{"compound": "Al(CH3CH(CH2)CH3)2(iPr-amd) adsorbed on Al-terminated Ni2Al3(10-11)", "system": "iPr-amd: N,N'-diisopropylacetamidinate", "method": "rev-vdW-DF2", "remark": "this method missed its lab check on binding energies; some starts fell apart, so it may be short-lived", "harmonic free energy of adsorption at 10 Pa (200 °C) [eV]": 0.11, "harmonic free energy of adsorption at 10 Pa (300 °C) [eV]": 0.48, "harmonic free energy of adsorption at 10 Pa (400 °C) [eV]": 0.84}
{"compound": "Al(N(CH3)2)2(dmap) adsorbed on Al/Cu-terminated η2-CuAl(001) (axes b < c < a)", "system": "dmap: 1-dimethylamino-2-propoxide", "method": "optB88-vdW//rev-vdW-DF2", "remark": "the same calculation in rev-vdW-DF2 missed its lab check on binding energies", "harmonic free energy of adsorption at 10 Pa (200 °C) [eV]": -1.62, "harmonic free energy of adsorption at 10 Pa (300 °C) [eV]": -1.26, "harmonic free energy of adsorption at 10 Pa (400 °C) [eV]": -0.90}
{"compound": "AlClI2 adsorbed on Al-terminated D023-ZrAl3(110)", "method": "optB88-vdW//rev-vdW-DF2", "remark": "the same calculation in rev-vdW-DF2 missed its lab check on binding energies; some starts fell apart, so it may be short-lived", "harmonic free energy of adsorption at 10 Pa (200 °C) [eV]": -1.11, "harmonic free energy of adsorption at 10 Pa (300 °C) [eV]": -0.84, "harmonic free energy of adsorption at 10 Pa (400 °C) [eV]": -0.57}
{"compound": "AlH2I on the θ-CuAl2(101) surface terminated by Al and Cu", "method": "RPBE//rev-vdW-DF2", "remark": "the same calculation in rev-vdW-DF2 missed its lab check on binding energies", "harmonic free energy of adsorption at 10 Pa (200 °C) [eV]": 0.24, "harmonic free energy of adsorption at 10 Pa (300 °C) [eV]": 0.51, "harmonic free energy of adsorption at 10 Pa (400 °C) [eV]": 0.77}
{"compound": "SiFI3 adsorbed on Si/Ti-terminated C54-TiSi2(131) (axes a < b < c)", "method": "r2SCAN+rVV10//rev-vdW-DF2", "remark": "the same calculation in rev-vdW-DF2 missed its lab check on binding energies; an adsorbate has partly split; close to its periodic image, so may depend on the cell's size; some starts fell apart, so it may be short-lived", "harmonic free energy of adsorption at 10 Pa (200 °C) [eV]": -1.29, "harmonic free energy of adsorption at 10 Pa (300 °C) [eV]": -1.03, "harmonic free energy of adsorption at 10 Pa (400 °C) [eV]": -0.77}
{"compound": "O3 adsorbed on Rh(100)", "method": "optB88-vdW//rev-vdW-DF2", "remark": "the same calculation in rev-vdW-DF2 missed its lab check on binding energies; a stray imaginary mode, so a lower structure may lie near; some starts fell apart, so it may be short-lived", "harmonic free energy of adsorption at 10 Pa (200 °C) [eV]": -2.04, "harmonic free energy of adsorption at 10 Pa (300 °C) [eV]": -1.80, "harmonic free energy of adsorption at 10 Pa (400 °C) [eV]": -1.56}
{"compound": "Al(Me-amd)I2 adsorbed on Al/Co-terminated CoAl(110)", "system": "Me-amd: N,N'-dimethylacetamidinate", "method": "RPBE//rev-vdW-DF2", "remark": "the same calculation in rev-vdW-DF2 missed its lab check on binding energies; an adsorbate has partly split", "harmonic free energy of adsorption at 10 Pa (300 °C) [eV]": -0.01, "harmonic free energy of adsorption at 10 Pa (400 °C) [eV]": 0.27}
{"compound": "PtF2 on the (111) surface of platinum", "method": "rev-vdW-DF2", "remark": "this method missed its lab check on binding energies", "harmonic free energy of adsorption at 10 Pa (200 °C) [eV]": -1.51, "harmonic free energy of adsorption at 10 Pa (300 °C) [eV]": -1.25, "harmonic free energy of adsorption at 10 Pa (400 °C) [eV]": -1.00}
{"compound": "SiBrI3 adsorbed on the (110) facet of Mo5Si3 with Si as the terminating layer", "method": "rev-vdW-DF2", "remark": "this method missed its lab check on binding energies", "harmonic free energy of adsorption at 10 Pa (200 °C) [eV]": -1.20, "harmonic free energy of adsorption at 10 Pa (300 °C) [eV]": -0.92, "harmonic free energy of adsorption at 10 Pa (400 °C) [eV]": -0.64}
{"compound": "CH2CNH adsorbed on the Co/Si-terminated CoSi2(110) surface", "method": "RPBE//rev-vdW-DF2", "remark": "the same calculation in rev-vdW-DF2 missed its lab check on binding energies", "harmonic free energy of adsorption at 10 Pa (200 °C) [eV]": -0.08, "harmonic free energy of adsorption at 10 Pa (300 °C) [eV]": 0.21, "harmonic free energy of adsorption at 10 Pa (400 °C) [eV]": 0.49}
{"compound": "SiBr3N(CH3)2 adsorbed on Si-terminated HfSi(210) (axes b < c < a)", "method": "r2SCAN+rVV10//rev-vdW-DF2", "remark": "the same calculation in rev-vdW-DF2 missed its lab check on binding energies", "harmonic free energy of adsorption at 10 Pa (200 °C) [eV]": 0.24, "harmonic free energy of adsorption at 10 Pa (300 °C) [eV]": 0.52, "harmonic free energy of adsorption at 10 Pa (400 °C) [eV]": 0.80}
{"compound": "cyclo[CH(SiI3)CHCHCHCH] adsorbed on Mo/Si-terminated tetragonal MoSi2(110)", "method": "r2SCAN+rVV10//rev-vdW-DF2", "remark": "the same calculation in rev-vdW-DF2 missed its lab check on binding energies; some starts fell apart, so it may be short-lived", "harmonic free energy of adsorption at 10 Pa (200 °C) [eV]": -1.44, "harmonic free energy of adsorption at 10 Pa (300 °C) [eV]": -1.14, "harmonic free energy of adsorption at 10 Pa (400 °C) [eV]": -0.85}